formula & symmetry & system & functional & remark & result & experiment \\
\hline
O$_{12}$ReW$_3$ & Im$\bar{3}$m & on the lattice of U3ReO12 & DFT (PBEsol) & doubtful & density of states within about 0.4 eV of the Fermi level 0.167 states/eV per atom & - \\
CoCu$_4$PdZn$_6$ & I4/mmm & - & HSE06 hybrid DFT & - & density of states within about 0.4 eV of the Fermi level 0.227 states/eV per atom & - \\
Al$_2$NiPt & Fm$\bar{3}$m & - & HSE06 hybrid DFT & - & density of states within about 0.4 eV of the Fermi level 0.279 states/eV per atom & - \\
HfO$_2$TiZr$_2$ & P1 & - & EV93 & - & density of states within about 0.4 eV of the Fermi level 0.359 states/eV per atom & - \\
TaTe2 & P63/mmc & - & r2SCAN+rVV10 & - & density of states within about 0.4 eV of the Fermi level 0.582 states/eV per atom & - \\
ordered WTe$_{1.75}$S$_{0.25}$ & Pm & - & r2SCAN+D3(BJ) & - & density of states within about 0.4 eV of the Fermi level 0.227 states/eV per atom & - \\
Au$_2$CrPt$_9$ & P4/mmm & on the lattice of CrPt9Cu2 & HSE06 hybrid DFT & - & density of states within about 0.4 eV of the Fermi level 0.590 states/eV per atom; spin polarisation near the Fermi level 3.52 %; largest spin moment on one atom 3.039 μB & - \\
HfIn$_2$Pt$_{12}$Zr & I4/mmm & - & DFT (PBEsol) & - & density of states within about 0.4 eV of the Fermi level 0.481 states/eV per atom & - \\
AlFeGa$_4$ & I4/mcm & +3% uniaxial strain along [110] & TASK & - & density of states within about 0.4 eV of the Fermi level 0.359 states/eV per atom; spin polarisation near the Fermi level -39.14 %; largest spin moment on one atom 1.865 μB & - \\
CNNbTa & P2$_1$/m & - & BLYP & - & density of states within about 0.4 eV of the Fermi level 0.306 states/eV per atom & - \\
CrPd9Ag2 & P4/mmm & spins alternating (110) planes & MVS & - & density of states within about 0.4 eV of the Fermi level 1.057 states/eV per atom; largest spin moment on one atom 3.506 μB & - \\
CoFe7B4 & Amm2 & - & r2SCAN meta-GGA & - & density of states within about 0.4 eV of the Fermi level 0.499 states/eV per atom; spin polarisation near the Fermi level -41.52 %; largest spin moment on one atom 2.482 μB & - \\
CoCr$_6$Mo$_2$Nb$_2$Ni & P2/m & - & DFT (PBEsol) & - & density of states within about 0.4 eV of the Fermi level 1.197 states/eV per atom & - \\
GaLaY$_3$Zn$_3$ & R$\bar{3}$m & R-3m order with 25% unlike pairs & r2SCAN meta-GGA & - & density of states within about 0.4 eV of the Fermi level 0.761 states/eV per atom; energy relative to the R3m order with 50% unlike pairs -5.151 meV/atom & - \\
AgCu$_3$Se$_2$ & C2/m & - & r2SCAN meta-GGA & - & density of states within about 0.4 eV of the Fermi level 0.112 states/eV per atom & - \\
Zr6CN4O & C2 & -3% biaxial strain in the (001) plane & HSE06 hybrid DFT & - & density of states within about 0.4 eV of the Fermi level 0.240 states/eV per atom; energy relative to the unstrained cell 33.56 meV/atom; mean in-plane stress, positive in tension -15.09 GPa & - \\
Cd$_2$Se$_7$Sn$_6$Te & I4/mmm & - & r2SCAN meta-GGA & - & density of states within about 0.4 eV of the Fermi level 0.144 states/eV per atom & - \\
HfSe$_8$TaTiZr & Cm & - & rev-vdW-DF2 & - & density of states within about 0.4 eV of the Fermi level 0.370 states/eV per atom & - \\
Co$_4$Fe$_4$Ga$_4$NbTa$_3$ & P$\bar{4}$3m & at 6 GPa & r2SCAN meta-GGA & - & density of states within about 0.4 eV of the Fermi level 0.463 states/eV per atom; spin polarisation near the Fermi level 76.83 %; largest spin moment on one atom 0.691 μB & - \\
Au$_4$Ge$_4$La$_3$Y & C2/m & - & r2SCAN+SOC & - & density of states within about 0.4 eV of the Fermi level 0.399 states/eV per atom & - \\
triclinic cupric tungstate & P$\bar{1}$ & - & vdW-DF3-opt2 & - & density of states within about 0.4 eV of the Fermi level 0.370 states/eV per atom & - \\
LuSe$_5$ & Cmcm & -1.5% biaxial strain in the (010) plane & optB88-vdW & - & density of states within about 0.4 eV of the Fermi level 0.451 states/eV per atom & - \\
AuNi$_8$PdV$_2$ & P$\bar{4}$m2 & - & rVV10 & - & density of states within about 0.4 eV of the Fermi level 1.042 states/eV per atom & - \\
LaB6 & Pm-3m & - & r2SCAN meta-GGA & - & density of states within about 0.4 eV of the Fermi level 0.134 states/eV per atom; shear modulus (Hill average) 140.9 GPa; Young's modulus (Hill average) 335.3 GPa; elastic constant C11 491.5 GPa; elastic constant C12 23.69 GPa; elastic constant C13 24.56 GPa & Young's modulus 478 GPa (CaB6 type), C11 474 GPa (single crystal, 200 K, ultrasonic), C12 18 GPa (single crystal, 200 K, ultrasonic) \\
Al$_7$Cu$_4$NiRh$_2$ & C2/m & - & SOGGA & - & density of states within about 0.4 eV of the Fermi level 0.272 states/eV per atom & - \\
Y2ScZn6Al6 & Fmmm & -1.2% uniaxial strain along [001] & DFT-LDA & - & density of states within about 0.4 eV of the Fermi level 0.284 states/eV per atom & - \\
Fe$_3$B (triiron boride) & Pnma & - & HISS & - & density of states within about 0.4 eV of the Fermi level 0.213 states/eV per atom; spin polarisation near the Fermi level -14.33 %; largest spin moment on one atom 2.981 μB & - \\
S$_5$Se$_2$Sn$_4$Te & P3m1 & -1.5% uniaxial strain along [11-20] & DFT-LDA & - & density of states within about 0.4 eV of the Fermi level 0.161 states/eV per atom & - \\
MgMnSe$_2$ & P4/mmm & at 10 GPa & r2SCAN meta-GGA & not the ground state & density of states within about 0.4 eV of the Fermi level 0.094 states/eV per atom; spin polarisation near the Fermi level -2.12 %; largest spin moment on one atom 4.505 μB; orbital moment of the most magnetic element 0.007 μB & - \\
C$_4$NbScZr$_2$ & P$\bar{1}$ & - & HSE06 hybrid DFT & - & density of states within about 0.4 eV of the Fermi level 0.117 states/eV per atom & - \\
GePtSiTa$_2$ & I4/m & - & r2SCAN meta-GGA & - & density of states within about 0.4 eV of the Fermi level 0.480 states/eV per atom & - \\
Mo$_3$NbS$_2$Se$_6$ & P3m1 & - & rev-vdW-DF2 & - & density of states within about 0.4 eV of the Fermi level 0.235 states/eV per atom & - \\